Calculated properties

tetragonal ScLaGe (I4/mmm, No. 139) was studied in PBEsol, where its density equals 5.72 g/cc, its signed distance to the hull of all other phases (positive above) equals 9 meV/atom and its DOS at the Fermi level equals 1.35 per eV per atom.
MgBeSe2 (I-42d) was studied in r²SCAN, where its density equals 3.72 g/cc, its signed distance to the hull of all other phases (positive above) equals 44 meV/atom and its atomization energy per atom equals 3.80 eV atom⁻¹.
tetragonal calcium diazenide (I4/mmm, No. 139) was studied in r²SCAN, where its density equals 2.93 g/cc, its signed distance to the hull of all other phases (positive above) equals -72 meV/atom, its atomization energy per atom equals 4.53 eV atom⁻¹ and its DOS at the Fermi level equals 0.08 per eV per atom.
Within r²SCAN, tetragonal magnesium tin nitride (I-42d, No. 122) is found to have a density of 5.10 g/cc and an atomization energy per atom of 4.10 eV atom⁻¹.
chalcopyrite zinc silicon phosphide was studied in r²SCAN, where its density equals 3.41 g/cc, its signed distance to the hull of all other phases (positive above) equals -156 meV/atom and its atomization energy per atom equals 3.63 eV atom⁻¹. Measurements on ZnSiP2 (I-42d) find a density of 3.35 g/cm³ (chalcopyrite, pycnometric).
Chevrel-phase Mo6BaS8 was studied in r²SCAN, where its density equals 5.34 g/cc, its signed distance to the hull of all other phases (positive above) equals -7 meV/atom, its atomization energy per atom equals 5.03 eV atom⁻¹ and its DOS at the Fermi level equals 0.22 per eV per atom.
triclinic FeLaCaSbO6 (P1, No. 1) was studied in r2SCAN+U, where its density equals 5.94 g/cc and its signed distance to the hull of all other phases (positive above) equals 21 meV/atom.
Within r²SCAN, 4H-zinc sulphide (P63mc, No. 186) is found to have a density of 4.13 g/cc, a signed distance to the hull of all other phases (positive above) of -598 meV/atom and an atomization energy per atom of 3.19 eV atom⁻¹. Experimentally, ZnS (phase not stated) has a density of 4.09 g/cm³ (300 K). Experimentally, ZnS (zinc blende, F-43m) has a cohesive energy of 609 kJ/mol.
tetragonal NiCoTi2 (P4/mmm, No. 123) was studied in r²SCAN, where its density equals 6.63 g/cc, its signed distance to the hull of all other phases (positive above) equals 40 meV/atom, its atomization energy per atom equals 5.03 eV atom⁻¹ and its DOS at the Fermi level equals 0.87 per eV per atom.
SrCaSn (Pnma) was studied in r²SCAN, where its density equals 3.90 g/cc, its signed distance to the hull of all other phases (positive above) equals -36 meV/atom and its atomization energy per atom equals 3.18 eV atom⁻¹.
tetragonal Ga16Co3Sm4 (P4/mmm, No. 123) was studied in r²SCAN, where its density equals 7.78 g/cc, its signed distance to the hull of all other phases (positive above) equals -4 meV/atom and its DOS at the Fermi level equals 0.17 per eV per atom.
Within r²SCAN, Bi4Ti3O12 (I4/mmm) is found to have a density of 8.18 g/cc, a signed distance to the hull of all other phases (positive above) of 58 meV/atom and an atomization energy per atom of 5.25 eV atom⁻¹. Experiment gives Bi4Ti3O12 (I4/mmm) a density of 7.96 g/cm³ (tetragonal).
Bi8S3 (R-3m) was studied in r2SCAN+rVV10, where its density equals 8.67 g/cc, its signed distance to the hull of all other phases (positive above) equals 37 meV/atom, its atomization energy per atom equals 2.86 eV atom⁻¹ and its DOS at the Fermi level equals 0.06 per eV per atom.
Within r²SCAN, pyrochlore yttrium hafnate (Fd-3m, No. 227) is found to have a density of 7.51 g/cc, a signed distance to the hull of all other phases (positive above) of 34 meV/atom and an atomization energy per atom of 7.55 eV atom⁻¹.
monoclinic Ge3Se4 (C2/m, No. 12) was studied in optB86b-vdW, where its density equals 5.51 g/cc, its signed distance to the hull of all other phases (positive above) equals 46 meV/atom and its DOS at the Fermi level equals 0.35 per eV per atom.
Within r²SCAN, orthorhombic FeVZr (Amm2, No. 38) is found to have a density of 6.97 g/cc, a signed distance to the hull of all other phases (positive above) of 11 meV/atom, an atomization energy per atom of 5.10 eV atom⁻¹ and a DOS at the Fermi level of 0.76 per eV per atom.
Fe3Co4Ga (P4/mmm) was studied in r²SCAN, where its density equals 8.56 g/cc, its signed distance to the hull of all other phases (positive above) equals 0 meV/atom, its atomization energy per atom equals 4.71 eV atom⁻¹ and its DOS at the Fermi level equals 0.17 per eV per atom.
Cd3Se2S (Cmc21) was studied in r2SCAN+rVV10, where its density equals 5.36 g/cc, its signed distance to the hull of all other phases (positive above) equals 2 meV/atom and its atomization energy per atom equals 2.81 eV atom⁻¹.
monoclinic NiCoAs4 (P2/m, No. 10) was studied in r²SCAN, where its density equals 7.29 g/cc, its signed distance to the hull of all other phases (positive above) equals 14 meV/atom, its atomization energy per atom equals 3.75 eV atom⁻¹ and its DOS at the Fermi level equals 0.20 per eV per atom.
triclinic Al3Fe3Ge2 (P-1, No. 2) was studied in r²SCAN, where its density equals 6.02 g/cc, its signed distance to the hull of all other phases (positive above) equals 153 meV/atom, its atomization energy per atom equals 4.10 eV atom⁻¹ and its DOS at the Fermi level equals 0.36 per eV per atom.
Ba3CaN2F2 (Cm) was studied in r²SCAN, where its density equals 5.18 g/cc, its signed distance to the hull of all other phases (positive above) equals 36 meV/atom and its atomization energy per atom equals 4.45 eV atom⁻¹.
monoclinic SnTi2O6 (C2/m, No. 12) was studied in r²SCAN, where its density equals 4.99 g/cc, its signed distance to the hull of all other phases (positive above) equals 77 meV/atom and its atomization energy per atom equals 6.06 eV atom⁻¹.
orthorhombic IrGa2O6 (Pnnm, No. 58) was studied in r²SCAN, where its density equals 7.36 g/cc, its signed distance to the hull of all other phases (positive above) equals 125 meV/atom, its atomization energy per atom equals 4.68 eV atom⁻¹ and its DOS at the Fermi level equals 0.37 per eV per atom.
Within r²SCAN, NiBe4Al (F-43m) is found to have a density of 3.74 g/cc, a signed distance to the hull of all other phases (positive above) of -31 meV/atom, an atomization energy per atom of 4.21 eV atom⁻¹ and a DOS at the Fermi level of 0.21 per eV per atom.